Relaxed structures from a DFT study of P on Te's site in Bi3SbTe6 (R-3m)

They can include metastable forms and reference structures, such as a clean host or a free molecule. Learned potentials proposed many of the starting structures, and made any amorphous part.

A periodic cell (Bi18PSb6Te35, charge -1), relaxed in r2SCAN+rVV10:
60
Lattice="-4.3691 -2.5225 -10.4233 8.7383 5.045 -10.4233 0 -15.1351 0" pbc="T T T"
Sb 4.364 -7.581 -18.802
Bi 4.361 -0.019 -18.807
Te 4.38 -10.038 -17.082
Te 2.239 -6.335 -17.087
Te 2.141 1.234 -17.104
Te 4.372 -2.524 -17.029
Te 0.03 -12.692 -14.194
Te 2.264 -8.823 -14.204
Te 6.473 -8.821 -14.189
Te 4.367 -5.099 -14.175
Te 0.003 -5.045 -14.225
Te 2.135 -1.196 -14.195
Te 6.597 -1.198 -14.205
P 4.379 2.528 -14.018
Bi 2.381 -11.449 -12.574
Bi 4.384 0.216 -12.574
Bi 6.387 3.687 -12.565
Bi -2.153 -11.361 -12.467
Bi 0.031 -7.575 -12.478
Sb 4.378 -7.566 -12.46
Bi -2.195 -3.795 -12.46
Bi 2.194 -3.75 -12.468
Bi 6.567 -3.754 -12.475
Sb 0.009 0.006 -12.469
Te -2.194 -13.877 -10.429
Te -4.362 -10.102 -10.427
Te 0.006 -10.101 -10.411
Te 4.369 -10.086 -10.405
Te -2.177 -6.318 -10.437
Te 2.181 -6.297 -10.426
Te 6.55 -6.296 -10.435
Te -0.006 -2.534 -10.428
Te 4.366 -2.514 -10.409
Te 2.178 1.256 -10.404
Te 6.561 1.254 -10.413
Te 8.729 5.038 -10.412
Bi -0.01 -12.637 -8.385
Bi -2.175 -8.851 -8.406
Bi 2.189 -8.823 -8.383
Bi 6.534 -8.826 -8.38
Sb -0.015 -5.045 -8.382
Bi 4.357 -5.025 -8.407
Bi -2.216 -1.28 -8.411
Bi 2.162 -1.26 -8.379
Bi 6.562 -1.259 -8.382
Sb 4.357 2.515 -8.389
Te -2.237 -11.378 -6.664
Te 2.233 -11.379 -6.671
Te -0.001 -7.509 -6.662
Te -2.134 -3.804 -6.661
Te 2.137 -3.821 -6.664
Te 4.374 0.053 -6.667
Te 4.368 -7.562 -6.608
Te -0.012 -0.009 -6.609
Te 0.004 -10.094 -3.803
Te 2.136 -6.288 -3.753
Te -0.033 -2.599 -3.766
Te 2.217 1.279 -3.748
Bi -0.015 -12.618 -2.038
Sb 0.003 -5.037 -2.037

A periodic cell (Bi18PSb6Te35, charge +1), relaxed in r2SCAN+rVV10:
60
Lattice="-4.3691 -2.5225 -10.4233 8.7383 5.045 -10.4233 0 -15.1351 0" pbc="T T T"
Te 4.376 -5.096 -20.772
Te 4.335 2.488 -20.801
Sb 4.369 -7.342 -18.934
Bi 4.348 -0.047 -18.802
Te 2.253 -6.285 -17.131
Te 2.098 1.174 -17.072
Te 4.376 -2.54 -17.023
Te 4.362 -10.6 -16.463
P 4.38 -12.277 -14.5
Te 0.03 -12.667 -14.201
Te 2.221 -8.709 -14.211
Te 6.534 -8.73 -14.195
Te 4.342 -5.089 -14.188
Te -0.042 -5.045 -14.218
Te 2.128 -1.214 -14.166
Te 6.597 -1.242 -14.184
Bi 2.411 -11.323 -12.769
Bi 6.365 -11.335 -12.746
Bi 6.582 -3.851 -12.513
Bi 2.129 -3.804 -12.476
Sb 0.027 -15.091 -12.426
Bi -2.125 -11.384 -12.446
Bi -0.012 -7.566 -12.431
Sb 4.386 -7.51 -12.426
Bi -2.194 -3.743 -12.443
Bi 4.367 -0.132 -12.397
Te 4.364 -2.461 -10.513
Te -2.177 -13.886 -10.411
Te 2.193 -13.839 -10.449
Te 0.031 -10.105 -10.418
Te 4.433 -10.031 -10.408
Te -2.198 -6.321 -10.411
Te 2.196 -6.281 -10.444
Te 6.525 -6.293 -10.446
Te -0.057 -2.508 -10.378
Te 6.558 1.281 -10.432
Sb 4.344 -12.612 -8.455
Bi -0.022 -12.657 -8.391
Bi 2.191 -8.872 -8.403
Bi -2.1 -8.788 -8.396
Sb 0.011 -5.052 -8.402
Bi 2.14 -1.211 -8.404
Bi 6.538 -1.147 -8.359
Bi 6.566 -8.922 -8.27
Bi 4.375 -5.121 -8.315
Bi -2.263 -1.387 -8.252
Te -2.257 -11.378 -6.7
Te 2.235 -11.396 -6.695
Te 0.047 -7.507 -6.655
Te 2.143 -3.8 -6.689
Te 4.341 0.122 -6.678
Te 4.348 -7.591 -6.581
Te -2.11 -3.897 -6.643
Te -0.002 -0.021 -6.601
Te 0.043 -10.14 -3.795
Te -0.005 -2.573 -3.807
Te 2.241 -13.826 -3.717
Te 2.119 -6.285 -3.745
Sb -0.009 -4.964 -2.116
Bi 0.023 -12.612 -1.965

A periodic cell (Bi18PSb6Te35, charge -1), relaxed in r2SCAN+rVV10:
60
Lattice="-4.3691 -2.5225 -10.4233 8.7383 5.045 -10.4233 0 -15.1351 0" pbc="T T T"
Bi 4.371 0.137 -18.988
Sb 4.359 -7.569 -18.813
Te 4.382 -10.059 -17.152
Te 2.179 1.255 -17.156
Te 2.241 -6.326 -17.082
Te 4.37 -2.416 -17.113
Te 0.003 -12.685 -14.195
Te 2.248 -8.801 -14.199
Te 4.365 -5.102 -14.196
Te -0.091 -4.994 -14.163
Te 2.123 -1.223 -14.195
Te 6.608 -1.223 -14.2
Te 4.469 2.577 -14.15
Te 6.523 -8.821 -14.124
Sb 0 -15.132 -12.473
Bi -2.194 -11.366 -12.486
Bi 2.222 -11.356 -12.478
Sb 4.378 -7.56 -12.47
Bi 0.009 -7.541 -12.489
Bi 2.167 -3.785 -12.486
Bi 6.582 -3.788 -12.486
Bi 4.381 0.032 -12.48
Bi -2.304 -3.717 -12.278
Bi 6.685 3.86 -12.279
Te -2.174 -13.852 -10.425
Te -4.367 -10.093 -10.424
Te 0.001 -10.09 -10.426
Te 4.35 -10.084 -10.425
Te -2.165 -6.341 -10.427
Te 2.186 -6.307 -10.425
Te 6.537 -6.274 -10.424
P -4.365 -2.523 -10.424
Te 0.023 -2.529 -10.425
Te 4.37 -2.524 -10.424
Te 6.55 1.238 -10.432
Te 2.187 1.261 -10.423
Bi 6.669 -8.892 -8.554
Bi -2.325 -1.342 -8.577
Bi -0.011 -12.647 -8.368
Bi -2.211 -8.827 -8.362
Bi 2.2 -8.828 -8.369
Sb -0.008 -5.057 -8.392
Bi 4.358 -5.067 -8.363
Bi 2.149 -1.255 -8.366
Bi 6.565 -1.248 -8.37
Sb 4.366 2.519 -8.384
Te -2.238 -11.389 -6.654
Te 2.25 -11.392 -6.659
Te 4.46 -7.618 -6.686
Te 0.008 -7.513 -6.656
Te -2.151 -3.792 -6.731
Te 2.122 -3.815 -6.654
Te -0.098 -0.057 -6.7
Te 4.371 0.074 -6.658
Te 2.133 -6.286 -3.775
Te 0.001 -10.2 -3.737
Te -0.009 -2.553 -3.698
Te 2.194 1.264 -3.69
Sb 0.008 -5.04 -2.049
Bi -0.002 -12.749 -1.857

A periodic cell (Bi18PSb6Te35, charge +1), relaxed in r2SCAN+rVV10:
60
Lattice="-4.3691 -2.5225 -10.4233 8.7383 5.045 -10.4233 0 -15.1351 0" pbc="T T T"
Bi 4.479 0.169 -19.044
Sb 4.351 -7.51 -18.809
Te 2.241 -6.285 -17.156
Te 4.323 -2.371 -17.19
Te 2.174 1.214 -17.152
Te 4.28 -9.882 -16.913
Te 0.067 -5.169 -14.42
Te 0.033 -12.687 -14.153
Te 4.342 -12.604 -14.24
Te 4.331 -5.1 -14.16
Te 6.578 -1.297 -14.16
Te 2.099 -1.224 -14.19
Te 2.261 -8.82 -14.101
Te 6.529 -8.76 -14.1
Bi -2.268 -3.936 -12.788
Bi 2.141 -3.842 -12.594
Bi 6.511 3.737 -12.624
Sb -0.016 -15.119 -12.458
Bi -2.207 -11.407 -12.463
Bi 0.015 -7.585 -12.505
Bi 2.185 -11.347 -12.368
Sb 4.398 -7.569 -12.374
Bi 6.583 -3.838 -12.422
Bi 4.369 -0.018 -12.441
Te -2.173 -6.332 -10.478
Te 6.559 1.283 -10.485
Te -2.144 -13.846 -10.359
Te 0.003 -10.09 -10.409
Te 4.445 -10.087 -10.403
Te 2.149 -6.285 -10.433
Te 6.582 -6.326 -10.38
P -3.27 -2.514 -10.444
Te -0.664 -2.539 -10.409
Te 4.256 -2.521 -10.441
Te 2.165 1.241 -10.391
Sb 4.368 -12.589 -8.453
Bi 6.543 -1.228 -8.475
Bi -2.221 -8.776 -8.382
Bi 2.163 -8.825 -8.424
Sb -0.067 -5.076 -8.379
Bi 4.357 -5.03 -8.441
Bi 0.018 -12.585 -8.297
Bi 6.519 -8.766 -8.223
Bi 2.137 -1.214 -8.249
Bi -2.265 -16.25 -8.069
Te -2.252 -11.32 -6.658
Te 2.3 -11.333 -6.682
Te 2.122 -3.836 -6.681
Te 4.353 0.046 -6.687
Te 0.009 -7.528 -6.639
Te 4.361 -7.546 -6.609
Te -2.174 -3.839 -6.628
Te 0.069 -15.025 -6.418
Te -0.133 -2.698 -3.954
Te 2.242 -13.829 -3.803
Te 2.123 -6.337 -3.76
Te -0.01 -10.224 -3.705
Sb -0.022 -5.1 -2.08
Bi 0.178 -12.804 -1.796
Te 0 -7.559 -0.021

A periodic cell (Bi18PSb6Te35, charge -1), relaxed in r2SCAN+rVV10:
60
Lattice="-4.3691 -2.5225 -10.4233 8.7383 5.045 -10.4233 0 -15.1351 0" pbc="T T T"
Sb 4.366 -7.588 -18.809
Bi 4.367 -0.014 -18.793
Te 4.463 -10.077 -17.176
Te 2.236 -6.33 -17.078
Te 2.142 1.226 -17.08
Te 4.36 -2.516 -17.022
Te 4.37 2.513 -14.258
Te 2.241 -8.794 -14.197
Te 6.502 -8.792 -14.193
Te 0.001 -5.003 -14.183
Te 6.594 -1.218 -14.18
Te -0.002 -12.748 -14.119
Te 4.284 -5.056 -14.093
Te 2.076 -1.248 -14.096
Bi -2.155 -11.358 -12.508
Bi 2.181 -11.367 -12.504
Bi 0.016 -7.545 -12.489
Sb 4.375 -7.547 -12.459
Bi 6.564 -3.783 -12.481
Bi 4.362 0.014 -12.471
Bi 6.565 3.773 -12.492
Bi -2.021 -3.699 -12.267
Bi 2.044 -3.708 -12.285
Sb -0.005 -0.199 -12.202
P -0.005 -2.462 -10.485
Te 2.188 -13.851 -10.417
Te -2.2 -13.842 -10.418
Te -4.368 -10.093 -10.421
Te 0.003 -10.084 -10.427
Te 4.369 -10.089 -10.418
Te 8.716 -10.084 -10.426
Te -2.185 -6.323 -10.42
Te 2.194 -6.33 -10.419
Te 6.555 -6.303 -10.422
Te 4.391 -2.523 -10.423
Te 6.551 1.268 -10.424
Bi -2.045 -1.324 -8.572
Sb -0.001 -4.961 -8.52
Bi 2.052 -1.325 -8.544
Bi -0.008 -12.62 -8.363
Bi -2.211 -8.83 -8.379
Bi 2.2 -8.831 -8.381
Bi 6.544 -8.827 -8.369
Bi 4.364 -5.073 -8.358
Bi 6.554 -1.261 -8.381
Sb 4.363 2.504 -8.391
Te 0.005 -7.409 -6.757
Te 4.291 0.014 -6.756
Te -2.093 -3.785 -6.732
Te 2.112 -3.795 -6.721
Te 0 -0.029 -6.668
Te -2.238 -11.372 -6.65
Te 2.244 -11.381 -6.65
Te 4.371 -7.571 -6.583
Te 0.005 -10.082 -3.838
Te 2.129 -6.26 -3.773
Te 0.076 -2.54 -3.678
Te 2.267 1.273 -3.674
Bi 0.01 -12.59 -2.06
Sb 0.006 -5.018 -2.039

A periodic cell (Bi18PSb6Te35, charge +1), relaxed in r2SCAN+rVV10:
60
Lattice="-4.3691 -2.5225 -10.4233 8.7383 5.045 -10.4233 0 -15.1351 0" pbc="T T T"
Te 4.366 -5.038 -20.838
Bi 4.392 -0.02 -18.852
Sb 4.394 -7.615 -18.823
Te 4.48 -10.123 -17.246
Te 2.115 -13.908 -17.106
Te 2.279 -6.374 -17.083
Te 4.432 -2.508 -17.045
Te -0.072 -12.555 -14.372
Te 2.238 -8.83 -14.166
Te 6.432 -8.787 -14.166
Te 0.053 -5.038 -14.173
Te 2.133 -1.221 -14.216
Te 4.381 2.505 -14.245
Te 4.231 -5.05 -14.066
Te 6.615 -1.188 -14.137
Sb -0.178 -15.152 -12.751
Bi 2.147 -11.35 -12.601
Bi -2.222 -3.816 -12.611
Bi -2.204 -11.331 -12.517
Bi 6.507 -3.77 -12.469
Bi 4.375 0.001 -12.459
Bi 6.537 -11.325 -12.445
Bi 0.017 -7.545 -12.415
Sb 4.352 -7.526 -12.382
Bi 2.093 -3.544 -12.23
Te -2.217 -13.838 -10.473
P 0.525 -1.563 -10.468
Te 4.324 -10.167 -10.444
Te 0.003 -10.143 -10.434
Te -2.152 -6.264 -10.408
Te 2.193 -6.293 -10.395
Te 6.563 -6.309 -10.447
Te 4.408 -2.506 -10.37
Te 1.819 0.687 -10.412
Te 6.532 1.259 -10.394
Bi -1.966 -1.24 -8.618
Bi 2.214 -8.844 -8.451
Bi 6.557 -8.844 -8.483
Bi -0.047 -12.661 -8.352
Bi -2.211 -8.859 -8.427
Bi 4.403 -5.093 -8.375
Bi 6.606 -1.26 -8.309
Sb 0.028 -5.099 -8.227
Sb 4.384 2.472 -8.218
Bi 2.232 -1.417 -8.082
Te 2.211 -11.368 -6.659
Te 4.409 -7.596 -6.683
Te 0.018 -7.512 -6.673
Te -2.115 -3.766 -6.717
Te -2.257 -11.377 -6.64
Te -0.046 -0.031 -6.559
Te 2.189 -3.977 -6.489
Te 4.492 0.064 -6.491
Te 2.084 -13.922 -3.96
Te -0.053 -10.055 -3.827
Te 2.112 -6.253 -3.685
Te -0.006 -2.608 -3.745
Bi -0.04 -12.594 -2.109
Sb 0.011 -5.063 -1.901
Te 0.033 0.006 -0.056

A periodic cell (Bi18PSb6Te35, charge +1), relaxed in r2SCAN+rVV10:
60
Lattice="-4.3691 -2.5225 -10.4233 8.7383 5.045 -10.4233 0 -15.1351 0" pbc="T T T"
Sb 4.35 -7.571 -18.851
Bi 4.406 -0.043 -18.692
Te 4.386 -9.992 -17.093
Te 2.233 -6.336 -17.133
Te 4.394 -2.571 -17.064
Te 2.525 1.438 -16.516
P 4.005 2.303 -14.691
Te -0.129 -12.705 -14.253
Te 0.017 -5.09 -14.258
Te 2.219 -8.834 -14.245
Te 6.496 -8.834 -14.171
Te 4.344 -5.155 -14.189
Te 2.046 -1.359 -14.233
Te 6.581 -1.256 -14.235
Bi 2.249 -11.52 -12.861
Bi 4.275 0.111 -12.832
Sb -0.085 -0.069 -12.558
Bi -0.012 -7.614 -12.483
Sb 4.361 -7.626 -12.477
Bi -2.137 -3.858 -12.505
Bi 6.522 -3.795 -12.483
Bi -2.22 -11.343 -12.444
Bi 2.184 -3.847 -12.443
Bi 6.702 3.854 -12.262
Te 0.043 -10.152 -10.476
Te 4.359 -10.141 -10.453
Te -0.026 -2.534 -10.452
Te 4.351 -2.479 -10.479
Te 6.512 1.252 -10.467
Te -2.195 -13.912 -10.445
Te 2.177 -6.352 -10.446
Te 6.532 -6.382 -10.41
Te -2.245 -6.312 -10.418
Te 8.708 -2.533 -10.448
Te 2.19 1.251 -10.404
Sb 4.154 2.387 -8.646
Bi -2.154 -8.888 -8.474
Bi 4.347 -5.015 -8.464
Bi -0.073 -12.619 -8.397
Bi 2.196 -8.855 -8.395
Sb 0.007 -5.094 -8.435
Bi 2.161 -1.339 -8.403
Bi 6.549 -1.258 -8.394
Bi 6.541 -8.807 -8.28
Bi -2.123 -1.238 -8.305
Te -2.272 -11.396 -6.682
Te 2.214 -11.434 -6.738
Te 0.008 -7.536 -6.708
Te 2.109 -3.858 -6.686
Te -2.066 -3.84 -6.674
Te 4.325 0.042 -6.737
Te 4.355 -7.552 -6.64
Te 0.008 -0.016 -6.594
Te -0.016 -10.073 -3.834
Te 2.09 -6.298 -3.765
Te 2.215 1.259 -3.797
Te -0.023 -2.594 -3.749
Bi -0.024 -12.557 -2.081
Sb -0.042 -5.047 -2.05
Te 0.001 -0.014 -0.052

A periodic cell (Bi18PSb6Te35, charge +1), relaxed in r2SCAN+rVV10:
60
Lattice="-4.3691 -2.5225 -10.4233 8.7383 5.045 -10.4233 0 -15.1351 0" pbc="T T T"
Te 4.331 -12.63 -20.761
Sb 4.367 -7.554 -18.819
Bi 4.292 0.06 -18.638
Te 2.05 -13.905 -17.046
Te 4.297 -9.957 -17.044
Te 2.266 -6.309 -17.046
Te 4.366 -2.545 -16.974
Te 6.018 1.546 -16.342
P 4.605 2.393 -14.346
Te 0.002 -12.694 -14.151
Te 2.223 -8.802 -14.171
Te 6.512 -8.829 -14.205
Te -0.017 -4.995 -14.184
Te 6.667 -1.281 -14.19
Te 2.166 -1.213 -14.161
Te 4.365 -5.114 -14.148
Bi 4.496 0.162 -12.68
Bi 6.484 3.624 -12.652
Sb 4.442 -7.613 -12.542
Bi -0.043 -7.524 -12.475
Bi -2.222 -11.395 -12.436
Bi 2.104 -11.313 -12.432
Bi -2.168 -3.775 -12.362
Bi 6.564 -3.79 -12.415
Bi 2.184 -3.726 -12.41
Sb 0.055 -0.007 -12.408
Te 0.076 -10.148 -10.499
Te -4.338 -10.097 -10.421
Te 4.386 -10.107 -10.407
Te -2.184 -6.343 -10.423
Te 6.536 -6.317 -10.393
Te -0.001 -2.515 -10.389
Te 4.38 -2.5 -10.384
Te 2.222 1.246 -10.431
Te 6.649 1.287 -10.354
Te -2.2 -13.955 -10.344
Te 2.154 -6.288 -10.322
Sb 0.203 -5.159 -8.505
Bi 0.019 -12.684 -8.376
Bi 6.497 -8.826 -8.368
Bi 4.451 -5.005 -8.362
Bi 2.145 -1.267 -8.367
Bi 6.532 -1.246 -8.357
Sb 4.355 2.492 -8.434
Bi 2.265 -8.911 -8.327
Bi -2.23 -8.801 -8.303
Bi -2.34 -16.41 -8.181
Te -2.212 -11.392 -6.672
Te 2.269 -11.444 -6.65
Te 0.052 -7.525 -6.687
Te 2.129 -3.845 -6.679
Te 4.361 0.053 -6.661
Te -0.008 -15.132 -6.567
Te 4.358 -7.563 -6.575
Te -0.013 -10.132 -3.766
Te 2.131 -6.317 -3.732
Te 0.07 -2.59 -3.736
Te 2.261 1.278 -3.695
Bi 0.034 -12.647 -1.998
Sb 0.058 -5.059 -1.988

A periodic cell (Bi36PSb12Te71, charge -1), relaxed in r2SCAN+rVV10:
120
Lattice="-4.3691 -12.6126 10.4233 -13.1074 2.5225 10.4233 -13.1074 -2.5225 -10.4233" pbc="T T T"
Te -15.329 -3.802 -6.692
Te -10.861 -6.227 -3.752
Te -17.436 -2.609 -3.75
Te -8.774 -2.604 -3.752
Te -15.349 -6.227 -3.75
P -13.105 -2.522 -3.636
Bi -13.106 -4.816 -2.166
Bi -15.094 -1.375 -2.167
Bi -11.12 -1.376 -2.167
Bi -15.279 -8.792 -2.04
Sb -17.466 -5.038 -2.016
Sb -8.75 -5.034 -2.022
Bi -19.624 -1.269 -2.039
Bi -6.587 -1.273 -2.038
Te -15.29 -11.344 -0.027
Te -17.477 -7.573 -0.007
Te -13.101 -7.554 -0.003
Te -19.664 -3.779 -0.005
Te -15.29 -3.782 0.006
Te -10.919 -3.782 0.015
Te -6.548 -3.779 0.003
Te -17.46 0.001 0
Te -13.106 0.004 0.015
Te -8.752 -0.008 0.009
Te -4.375 -0.004 -0.013
Bi -19.671 -13.863 2.027
Bi -15.257 -13.849 2.03
Bi -21.846 -10.116 2.025
Sb -17.468 -10.095 2.013
Bi -13.096 -10.07 1.983
Bi -24.034 -6.296 2.021
Bi -19.643 -6.298 2.025
Bi -15.289 -6.299 2.009
Bi -10.919 -6.296 2.012
Bi -6.568 -6.291 2.03
Bi -26.207 -2.516 2.024
Sb -21.844 -2.508 2.011
Bi -17.469 -2.521 2.012
Sb -13.105 -2.519 1.999
Bi -8.741 -2.527 2.02
Sb -4.362 -2.51 2.013
Te -17.47 -12.56 3.726
Te -24.086 -8.862 3.714
Te -19.598 -8.863 3.717
Te -15.345 -8.867 3.713
Te -10.86 -8.867 3.712
Te -6.612 -8.861 3.72
Te -21.84 -4.972 3.719
Te -13.107 -4.979 3.721
Te -4.365 -4.973 3.723
Te -23.98 -1.278 3.728
Te -19.72 -1.288 3.715
Te -15.233 -1.292 3.722
Te -10.979 -1.294 3.725
Te -6.488 -1.29 3.723
Te -21.845 -12.616 3.773
Te -13.097 -12.603 3.764
Te -26.208 -5.034 3.78
Te -17.47 -5.042 3.776
Te -8.74 -5.044 3.786
Te -21.848 -7.57 6.632
Te -13.116 -7.588 6.631
Te -4.357 -7.552 6.625
Te -17.496 0.002 6.631
Te -8.717 0.005 6.627
Te -24.075 -11.32 6.688
Te -19.566 -11.339 6.668
Te -15.383 -11.344 6.667
Te -10.878 -11.326 6.691
Te -6.62 -11.317 6.687
Te -26.21 -7.623 6.687
Te -17.476 -7.643 6.691
Te -8.743 -7.64 6.692
Te -15.234 -3.751 6.695
Te -10.984 -3.75 6.692
Te -19.725 -3.747 6.694
Te -6.488 -3.745 6.693
Te -13.108 -0.07 6.693
Sb -26.205 -10.085 8.412
Bi -21.82 -10.108 8.377
Sb -17.478 -10.111 8.399
Bi -13.138 -10.12 8.382
Sb -8.745 -10.098 8.414
Bi -4.365 -10.072 8.374
Bi -24.03 -6.276 8.378
Bi -19.676 -6.317 8.381
Bi -15.285 -6.321 8.386
Bi -10.94 -6.321 8.381
Bi -6.54 -6.313 8.382
Bi -17.481 -2.507 8.388
Sb -13.108 -2.523 8.418
Bi -8.735 -2.508 8.384
Bi -15.306 1.257 8.384
Bi -10.903 1.258 8.379
Te -26.204 -12.611 10.4
Te -24.016 -8.821 10.395
Te -19.655 -8.829 10.413
Te -15.292 -8.83 10.421
Te -10.931 -8.832 10.41
Te -6.554 -8.831 10.404
Te -21.842 -5.041 10.413
Te -17.476 -5.045 10.421
Te -13.106 -5.043 10.418
Te -8.739 -5.046 10.408
Te -15.29 -1.259 10.417
Te -10.921 -1.258 10.409
Bi -19.653 -11.35 12.438
Bi -15.301 -11.352 12.442
Bi -10.949 -11.367 12.41
Bi -24.007 -11.348 12.41
Sb -21.842 -7.565 12.42
Sb -13.108 -7.574 12.42
Bi -15.281 -3.774 12.447
Bi -17.475 -7.586 12.453
Te -21.847 -10.015 14.14
Te -13.101 -10.018 14.143
Te -15.228 -6.339 14.143
Te -17.476 -10.09 14.211
Te -15.223 -8.789 17.108
Te -17.474 -10.088 20.82

A periodic cell (Bi18PSb6Te35, charge +1), relaxed in HSE06 with forces of up to 0.10 eV/Å left:
60
Lattice="-4.3691 -2.5225 -10.4233 8.7383 5.045 -10.4233 0 -15.1351 0" pbc="T T T"
Sb 4.343 -7.563 -18.855
Bi 4.417 -0.045 -18.679
Te 2.232 -6.336 -17.163
Te 4.388 -9.97 -17.123
Te 4.387 -2.57 -17.09
Te 2.578 1.472 -16.471
P 4.011 2.298 -14.631
Te -0.123 -12.711 -14.235
Te 2.219 -8.834 -14.225
Te 6.503 -8.814 -14.151
Te 4.346 -5.156 -14.158
Te 0.019 -5.093 -14.222
Te 2.049 -1.346 -14.229
Te 6.581 -1.255 -14.221
Bi 2.245 -11.523 -12.857
Bi 4.269 0.109 -12.843
Sb -0.088 -0.07 -12.572
Bi -0.008 -7.613 -12.475
Sb 4.366 -7.631 -12.482
Bi -2.133 -3.862 -12.495
Bi 6.525 -3.792 -12.476
Bi -2.217 -11.345 -12.438
Bi 2.187 -3.843 -12.437
Bi 6.718 3.86 -12.257
Te -2.198 -13.918 -10.451
Te 0.03 -10.149 -10.468
Te 4.363 -10.143 -10.462
Te 2.178 -6.352 -10.45
Te -0.032 -2.534 -10.457
Te 4.347 -2.491 -10.47
Te 8.71 -2.529 -10.453
Te 6.516 1.256 -10.471
Te 6.528 -6.39 -10.412
Te -2.254 -6.311 -10.415
Te 2.204 1.257 -10.386
Sb 4.137 2.374 -8.649
Bi -2.158 -8.89 -8.483
Bi 4.342 -5.017 -8.477
Bi -0.087 -12.621 -8.408
Bi 2.199 -8.864 -8.407
Sb 0.009 -5.099 -8.433
Bi 2.152 -1.352 -8.41
Bi 6.541 -1.254 -8.406
Bi 6.549 -8.791 -8.266
Bi -2.126 -1.239 -8.318
Te 2.191 -11.44 -6.766
Te 4.308 0.026 -6.763
Te -2.28 -11.396 -6.712
Te 4.353 -7.553 -6.666
Te 0.01 -7.535 -6.741
Te 2.108 -3.865 -6.712
Te -2.055 -3.85 -6.7
Te -0.013 -0.025 -6.628
Te -0.017 -10.073 -3.799
Te 2.224 1.265 -3.773
Te 2.09 -6.298 -3.734
Te -0.001 -2.597 -3.73
Bi -0.024 -12.553 -2.07
Sb -0.043 -5.039 -2.055
Te -0.013 -0.024 -0.066

A periodic cell (Bi18PSb6Te35, charge -1), relaxed in HSE06:
60
Lattice="-4.3691 -2.5225 -10.4233 8.7383 5.045 -10.4233 0 -15.1351 0" pbc="T T T"
Sb 4.356 -7.584 -18.813
Bi 4.357 -0.022 -18.817
Te 4.376 -10.028 -17.115
Te 2.242 -6.344 -17.118
Te 4.369 -2.53 -17.068
Te 2.124 1.225 -17.137
Te 0.035 -12.699 -14.159
Te 2.279 -8.815 -14.171
Te 6.467 -8.814 -14.156
Te 0.009 -5.041 -14.187
Te 2.129 -1.188 -14.162
Te 6.614 -1.19 -14.172
Te 4.37 -5.108 -14.143
P 4.386 2.531 -13.982
Bi 2.387 -11.446 -12.563
Bi 4.389 0.219 -12.564
Bi 6.391 3.689 -12.553
Bi -2.149 -11.358 -12.456
Bi 0.037 -7.572 -12.467
Bi 6.57 -3.751 -12.463
Bi 2.198 -3.748 -12.456
Sb 0.016 0.01 -12.457
Sb 4.384 -7.562 -12.45
Bi -2.19 -3.792 -12.449
Te -2.194 -13.877 -10.43
Te -4.362 -10.103 -10.427
Te 0.007 -10.102 -10.41
Te 4.369 -10.085 -10.406
Te -2.176 -6.317 -10.437
Te 2.181 -6.297 -10.426
Te 6.549 -6.297 -10.435
Te -0.006 -2.534 -10.428
Te 4.365 -2.513 -10.409
Te 2.178 1.256 -10.404
Te 6.562 1.253 -10.412
Te 8.729 5.038 -10.412
Bi -0.015 -12.64 -8.395
Bi -2.177 -8.854 -8.418
Bi 2.184 -8.826 -8.395
Bi 6.529 -8.83 -8.391
Sb -0.021 -5.049 -8.393
Bi 4.352 -5.028 -8.419
Bi -2.22 -1.282 -8.424
Bi 2.156 -1.263 -8.39
Bi 6.558 -1.263 -8.394
Sb 4.35 2.512 -8.401
Te -2.253 -11.386 -6.697
Te 2.239 -11.387 -6.704
Te -0.004 -7.501 -6.694
Te -2.128 -3.811 -6.694
Te 2.122 -3.829 -6.696
Te 4.369 0.06 -6.701
Te 4.362 -7.566 -6.646
Te -0.018 -0.012 -6.644
Te 0.007 -10.088 -3.765
Te 2.133 -6.279 -3.722
Te -0.03 -2.609 -3.732
Te 2.234 1.288 -3.715
Bi -0.01 -12.615 -2.028
Sb 0.01 -5.035 -2.026

A periodic cell (Bi18PSb6Te35, net moment 1 μB), relaxed in HSE06:
60
Lattice="-4.3691 -2.5225 -10.4233 8.7383 5.045 -10.4233 0 -15.1351 0" pbc="T T T"
Te 4.363 2.519 -20.827
Sb 4.35 -7.578 -18.796
Bi 4.356 -0.023 -18.816
Te 4.372 -10.036 -17.121
Te 2.235 -6.34 -17.104
Te 4.362 -2.528 -17.059
Te 2.114 1.22 -17.123
Te 0.039 -12.703 -14.157
Te 2.27 -8.822 -14.18
Te 4.365 -5.115 -14.156
Te 0.003 -5.039 -14.19
Te 2.129 -1.187 -14.158
Te 6.605 -1.194 -14.184
Te 6.47 -8.822 -14.147
P 4.374 2.526 -13.993
Bi 2.375 -11.443 -12.564
Bi 4.387 0.214 -12.576
Bi 6.372 3.678 -12.552
Bi -2.16 -11.349 -12.458
Bi 0.028 -7.576 -12.477
Sb 4.374 -7.562 -12.46
Bi 2.197 -3.764 -12.456
Bi 6.563 -3.756 -12.473
Bi -2.19 -3.797 -12.444
Sb 0.026 0.015 -12.445
Te -2.191 -13.879 -10.434
Te -4.36 -10.106 -10.43
Te -0.002 -10.092 -10.411
Te 4.361 -10.081 -10.399
Te -2.191 -6.318 -10.437
Te 2.175 -6.293 -10.429
Te 6.543 -6.306 -10.437
Te -0.007 -2.529 -10.43
Te 4.368 -2.527 -10.407
Te 6.561 1.248 -10.405
Te 2.186 1.259 -10.396
Bi -0.02 -12.636 -8.4
Bi -2.178 -8.852 -8.4
Bi 2.185 -8.822 -8.383
Bi 6.523 -8.826 -8.382
Sb -0.022 -5.056 -8.371
Bi 4.352 -5.022 -8.411
Bi -2.222 -1.283 -8.433
Bi 2.152 -1.27 -8.392
Bi 6.557 -1.266 -8.386
Sb 4.36 2.517 -8.413
Te -0.016 -15.143 -6.659
Te -2.252 -11.396 -6.692
Te 2.252 -11.399 -6.715
Te -0.006 -7.507 -6.675
Te -2.14 -3.809 -6.698
Te 2.111 -3.823 -6.692
Te 4.362 0.078 -6.713
Te 4.358 -7.57 -6.633
Te 0.008 -10.092 -3.768
Te 2.124 -6.277 -3.737
Te -0.034 -2.599 -3.721
Te 2.262 1.304 -3.698
Bi -0.015 -12.612 -2.027
Sb 0.004 -5.043 -2.036
